Simulation summary

AgCuO2 (space group P6_3/mmc); DFT-r2SCAN; ΔEf -0.5 eV atom⁻¹
ClH2Pu (space group R-3m); r2SCAN+rVV10; ΔEf -1.2 eV atom⁻¹
InLa2Pt4Sb3 (space group P-4m2); DFT-r2SCAN; ΔEf -1.0 eV atom⁻¹
Y6CoS4 (space group Cmcm); DFT-r2SCAN; ΔEf -1.7 eV atom⁻¹
MgSe4SnSr (space group Fdd2); r2SCAN+rVV10; ΔEf -1.3 eV atom⁻¹
La2AlSi3 (space group Imm2); DFT-r2SCAN; ΔEf -0.7 eV atom⁻¹
Ir4Sc5Zr (space group P4/mmm); DFT-r2SCAN; ΔEf -0.9 eV atom⁻¹
LiS8Tl3U3 (space group R-3m); r2SCAN+rVV10; ΔEf -1.3 eV atom⁻¹
GaRu2Sc (space group P4/mmm); DFT-r2SCAN; ΔEf -0.5 eV atom⁻¹
Ce2GaAl5 (space group Amm2); DFT-r2SCAN; ΔEf -0.5 eV atom⁻¹
YScPd4Sn2 (space group R-3m); DFT-r2SCAN; ΔEf -0.9 eV atom⁻¹
Cu3RhF9 (space group Cc); r2SCAN+U; ΔEf -1.7 eV atom⁻¹
Cl3ErY (space group C2/m); r2SCAN+rVV10; ΔEf -2.2 eV atom⁻¹
Br8In3SnTl3 (space group R-3m); r2SCAN+rVV10; ΔEf -0.8 eV atom⁻¹
Ni8Pt (space group I4/mmm); DFT-r2SCAN; ΔEf 0.0 eV atom⁻¹
BrCl3Cs2Hg (space group Immm); r2SCAN+rVV10; ΔEf -1.6 eV atom⁻¹